{"formula": "SiOCH model surface of methylated a-SiO₂ (2.8 Si-CH₃/nm², 1.4 OH/nm²)", "case": "reaction [C4H9O3P]H* + MoCl5 → [C4H9O3P]MoCl4* + HCl at a full inhibitor layer of butylphosphonic acid (bound by BuPO3H2 + OH* → PC4H10O3* + H2O; 0.7 per nm²), lateral cell area 1.45 nm², under 10 Pa of gas", "xc": "transition-state theory on optB88-vdW//r²SCAN+rVV10", "remark": "not checked against measurements; a chelated product may be lower; one patch of a glass that a learned potential made; the slab may have a lower form; with estimated vibrations", "log10 of the site-normalized net reaction rate in s⁻¹ at 250 °C, with competing channels neglected": 3.4, "log10 of the site-normalized net reaction rate in s⁻¹ at 400 °C, with competing channels neglected": 3.3, "log10 of the site-normalized net reaction rate in s⁻¹ at 550 °C, with competing channels neglected": 2.8}
{"formula": "amorphous TiO2 with 4.1 OH per nm²", "case": "reaction O-H* + HfCl4 → O-HfCl3* + HCl at a full inhibitor layer of trimethoxy(propyl)silane (bound by Si(nPr)(OMe)3 + H* → SiC5H13O2* + CH4O; 2.0 per nm²), less one molecule per cell,, 1.46 nm² cell, gas at 10 Pa", "xc": "transition-state theory on ωB97M-V//r²SCAN+rVV10", "remark": "not checked against measurements; an unconfirmed saddle; one patch of a glass that a learned potential made; with estimated vibrations", "log10 of the site-normalized net reaction rate in s⁻¹ at 150 °C, with competing channels neglected": 2.3, "log10 of the site-normalized net reaction rate in s⁻¹ at 250 °C, with competing channels neglected": 4.0, "log10 of the site-normalized net reaction rate in s⁻¹ at 350 °C, with competing channels neglected": 4.1}
{"formula": "bare tungsten(110)", "case": "reaction Ru(EtCp)2 → C14H17Ru* + H* (by C-H scission; Ru(EtCp)2 = bis(ethylcyclopentadienyl)ruthenium) at a full inhibitor layer of acetic acid (bound by AcOH → C2H3O2* + ½ H2; 7.4 per nm²), less one molecule per cell,, lateral cell area 1.48 nm², under 10 Pa of gas", "xc": "transition-state theory on optB88-vdW//r²SCAN+rVV10", "remark": "not checked against measurements; assumes that the H is carried off; with estimated vibrations", "log10 of the site-normalized net reaction rate in s⁻¹ at 150 °C, with competing channels neglected": -14.9, "log10 of the site-normalized net reaction rate in s⁻¹ at 250 °C, with competing channels neglected": -12.4, "log10 of the site-normalized net reaction rate in s⁻¹ at 350 °C, with competing channels neglected": -10.7}
{"formula": "a-Al₂O₃ with a surface OH coverage of 7.2 per nm²", "case": "reaction O-H* + HBpin → O-B(pin)* + H2 (HBpin = pinacolborane), lateral cell area 1.11 nm², under 10 Pa of gas", "xc": "transition-state theory on HSE06-D3(BJ)//r²SCAN+rVV10", "remark": "r2SCAN+rVV10 missed its lab check on sticking probabilities; a higher saddle may lie on the way; includes a surface proton's move; one patch of a glass that a learned potential made; other bonds change too; the slab has a lower form", "log10 of the site-normalized net reaction rate in s⁻¹ at 150 °C, with competing channels neglected": 3.2, "log10 of the site-normalized net reaction rate in s⁻¹ at 250 °C, with competing channels neglected": 3.5, "log10 of the site-normalized net reaction rate in s⁻¹ at 350 °C, with competing channels neglected": 2.7, "log10 of the site-normalized net reaction rate in s⁻¹ at 450 °C, with competing channels neglected": 2.1}
{"formula": "amorphous HfO2 with 6.7 OH per nm²", "case": "reaction O-H* + GaMe3 → O-GaMe2* + CH4 (GaMe3 = trimethylgallium), 1.19 nm² cell, gas at 10 Pa", "xc": "transition-state theory on HSE06-D3(BJ)//r²SCAN+rVV10", "remark": "r2SCAN+rVV10 missed its lab check on sticking probabilities; one patch of a glass that a learned potential made", "log10 of the site-normalized net reaction rate in s⁻¹ at 150 °C, with competing channels neglected": 4.3, "log10 of the site-normalized net reaction rate in s⁻¹ at 250 °C, with competing channels neglected": 3.9, "log10 of the site-normalized net reaction rate in s⁻¹ at 350 °C, with competing channels neglected": 3.1, "log10 of the site-normalized net reaction rate in s⁻¹ at 450 °C, with competing channels neglected": 2.5}
{"formula": "bare copper(110)", "case": "reaction H2 → H* + H*, lateral cell area 1.08 nm², under 10 Pa of gas", "xc": "transition-state theory on r²SCAN+rVV10", "remark": "this method missed its lab check on barriers; assumes that the H is carried off", "log10 of the site-normalized net reaction rate in s⁻¹ at 150 °C, with competing channels neglected": 0.2, "log10 of the site-normalized net reaction rate in s⁻¹ at 250 °C, with competing channels neglected": 0.8, "log10 of the site-normalized net reaction rate in s⁻¹ at 350 °C, with competing channels neglected": 1.2, "log10 of the site-normalized net reaction rate in s⁻¹ at 450 °C, with competing channels neglected": 1.5}
{"formula": "Mo native oxide, modeled as a-MoO₃ with 4.1 OH/nm²", "case": "reaction O-H* + Ru(tmm)(CO)3 → O-Ru(CO)3(tmm·H)* (Ru(tmm)(CO)3 = tricarbonyl(trimethylenemethane)ruthenium) at a full inhibitor layer of acetic acid (bound by AcOH + OH* → C2H3O2* + H2O; 4.1 per nm²), less one molecule per cell,, lateral cell area 1.46 nm², under 10 Pa of gas", "xc": "transition-state theory on r²SCAN+rVV10", "remark": "not checked against measurements; a structure isn't fully relaxed; from a constrained structure, not a true saddle; one patch of a glass that a learned potential made; the product can fall back, so it assumes a further step that takes 1 s; the reference layer relaxed to a lower form; with estimated vibrations", "log10 of the site-normalized net reaction rate in s⁻¹ at 150 °C, with competing channels neglected": -6.8, "log10 of the site-normalized net reaction rate in s⁻¹ at 250 °C, with competing channels neglected": -8.0, "log10 of the site-normalized net reaction rate in s⁻¹ at 350 °C, with competing channels neglected": -8.9}
{"formula": "β-Si₃N₄(0001) with mixed OH/NH termination (6.0 and 6.0 groups per nm², respectively)", "case": "reaction O-H* + Ru(acac)3 → O-Ru(acac)2* + Hacac (Ru(acac)3 = tris(acetylacetonato)ruthenium), lateral cell area 1.50 nm², under 10 Pa of gas", "xc": "transition-state theory on HSE06-D3(BJ)//r²SCAN+rVV10", "remark": "r2SCAN+rVV10 missed its lab check on sticking probabilities; a lower, reacted state exists; the saddle covers only part of the step; the slab has a lower form", "log10 of the site-normalized net reaction rate in s⁻¹ at 150 °C, with competing channels neglected": -5.9, "log10 of the site-normalized net reaction rate in s⁻¹ at 250 °C, with competing channels neglected": -5.6, "log10 of the site-normalized net reaction rate in s⁻¹ at 350 °C, with competing channels neglected": -5.4, "log10 of the site-normalized net reaction rate in s⁻¹ at 450 °C, with competing channels neglected": -5.2}
{"formula": "hydroxylated monoclinic ZrO₂ (1̄11) surface with a bridging OH density of 4.5 nm⁻²", "case": "reaction Ru(tmm)(CO)3 → Ru(tmm)(CO)2* + CO (Ru(tmm)(CO)3 = tricarbonyl(trimethylenemethane)ruthenium) at a full inhibitor layer of aniline (bound by aniline + OH* → C6H6N* + H2O; 2.3 per nm²), lateral cell area 1.33 nm², under 10 Pa of gas", "xc": "transition-state theory on ωB97M-V//r²SCAN+rVV10", "remark": "not checked against measurements; other bonds change too; with estimated vibrations", "log10 of the site-normalized net reaction rate in s⁻¹ at 150 °C, with competing channels neglected": -16.7, "log10 of the site-normalized net reaction rate in s⁻¹ at 250 °C, with competing channels neglected": -13.7, "log10 of the site-normalized net reaction rate in s⁻¹ at 350 °C, with competing channels neglected": -11.6}
{"formula": "bare C54-TiSi2(001)", "case": "reaction Mo(cht)(CO)3 → C10H7MoO3* + H* (by C-H scission; Mo(cht)(CO)3 = tricarbonyl(cycloheptatriene)molybdenum), 1.57 nm² cell, gas at 10 Pa", "xc": "transition-state theory on optB88-vdW//r²SCAN+rVV10", "remark": "r2SCAN+rVV10 missed its lab check on sticking probabilities; a lower path may exist; a lower, reacted state exists; assumes that the H is carried off; includes a rearrangement of the surface; other bonds change too; the adsorbed molecule has a nearly broken bond; the slab has a lower form", "log10 of the site-normalized net reaction rate in s⁻¹ at 150 °C, with competing channels neglected": -2.5, "log10 of the site-normalized net reaction rate in s⁻¹ at 250 °C, with competing channels neglected": 0.0, "log10 of the site-normalized net reaction rate in s⁻¹ at 350 °C, with competing channels neglected": 1.7, "log10 of the site-normalized net reaction rate in s⁻¹ at 450 °C, with competing channels neglected": 2.9}
{"formula": "TiN(111) capped by 1 ML O in the next-layer N positions, with one in three O bearing H", "case": "reaction O-H* + AlMe2(OiPr) → O-AlMe(OiPr)* + CH4 (AlMe2(OiPr) = isopropoxodimethylaluminium), lateral cell area 0.93 nm², under 10 Pa of gas", "xc": "transition-state theory on rev-vdW-DF2//r²SCAN+rVV10", "remark": "this method missed its lab check on sticking probabilities", "log10 of the site-normalized net reaction rate in s⁻¹ at 150 °C, with competing channels neglected": 4.4, "log10 of the site-normalized net reaction rate in s⁻¹ at 250 °C, with competing channels neglected": 4.3, "log10 of the site-normalized net reaction rate in s⁻¹ at 350 °C, with competing channels neglected": 4.3, "log10 of the site-normalized net reaction rate in s⁻¹ at 450 °C, with competing channels neglected": 4.3}
{"formula": "bare Ru(0001)", "case": "reaction [C2H5O]* + HfCl4 → Cl* + [C2H5O]HfCl3 at a full inhibitor layer of ethanol (bound by EtOH → C2H5O* + ½ H2; 5.7 per nm²), 1.57 nm² cell, gas at 10 Pa", "xc": "transition-state theory on r²SCAN+rVV10", "remark": "not checked against measurements; a lower path may exist; from a constrained structure, not a true saddle; the separated products may be too high; the top may be a constrained point on the way into the layer; with estimated vibrations", "log10 of the site-normalized net reaction rate in s⁻¹ at 150 °C, with competing channels neglected": -5.6, "log10 of the site-normalized net reaction rate in s⁻¹ at 250 °C, with competing channels neglected": -1.0, "log10 of the site-normalized net reaction rate in s⁻¹ at 350 °C, with competing channels neglected": -0.2}
{"formula": "Cu2O(100) with 5.6 bridging OH per nm² (a model of copper's native oxide)", "case": "reaction O-H* + Ru(tmm)(CO)3 → O-Ru(CO)3(tmm·H)* (Ru(tmm)(CO)3 = tricarbonyl(trimethylenemethane)ruthenium) at a full inhibitor layer of bis(dimethylamino)dimethylsilane (bound by SiMe2(NMe2)2 + H* → SiC4H12N* + C2H7N; 1.4 per nm²), less one molecule per cell,, 1.43 nm² cell, gas at 10 Pa", "xc": "transition-state theory on r²SCAN+rVV10", "remark": "not checked against measurements; the product can fall back, so it assumes a further step that takes 1 s; with estimated vibrations", "log10 of the site-normalized net reaction rate in s⁻¹ at 150 °C, with competing channels neglected": -7.5, "log10 of the site-normalized net reaction rate in s⁻¹ at 250 °C, with competing channels neglected": -8.7, "log10 of the site-normalized net reaction rate in s⁻¹ at 350 °C, with competing channels neglected": -9.5}
{"formula": "bare molybdenum(110)", "case": "reaction Ru(tmm)(CO)3 → Ru(tmm)(CO)2* + CO* (Ru(tmm)(CO)3 = tricarbonyl(trimethylenemethane)ruthenium) at a full inhibitor layer of trimethoxy(propyl)silane (bound by Si(nPr)(OMe)3 → SiC5H13O2* + CH2O* + ½ H2; 2.0 per nm²), less one molecule per cell,, lateral cell area 1.54 nm², under 10 Pa of gas", "xc": "transition-state theory on optB88-vdW//r²SCAN+rVV10", "remark": "not checked against measurements; the inhibitors move aside, over an unknown barrier; the product can fall back, so it assumes a further step that takes 1 s; with estimated vibrations", "log10 of the site-normalized net reaction rate in s⁻¹ at 150 °C, with competing channels neglected": -7.3, "log10 of the site-normalized net reaction rate in s⁻¹ at 250 °C, with competing channels neglected": -5.9, "log10 of the site-normalized net reaction rate in s⁻¹ at 350 °C, with competing channels neglected": -4.9}
{"formula": "a-Ta₂O₅ with a surface OH coverage of 4.7 per nm²", "case": "reaction O-H* + Ru(EtCp)2 → O-Ru(EtCp)* + EtCpH (Ru(EtCp)2 = bis(ethylcyclopentadienyl)ruthenium) at a full inhibitor layer of acetylacetone (enol) (bound by Hacac + OH* → C5H7O2* + H2O; 3.1 per nm²), lateral cell area 1.27 nm², under 10 Pa of gas", "xc": "transition-state theory on ωB97M-V//r²SCAN+rVV10", "remark": "not checked against measurements; crowded by its periodic images; no saddle was found; one patch of a glass that a learned potential made; the products lie above the transition state; the slab has a lower form; with estimated vibrations", "log10 of the site-normalized net reaction rate in s⁻¹ at 150 °C, with competing channels neglected": -16.3, "log10 of the site-normalized net reaction rate in s⁻¹ at 250 °C, with competing channels neglected": -13.5, "log10 of the site-normalized net reaction rate in s⁻¹ at 350 °C, with competing channels neglected": -11.6}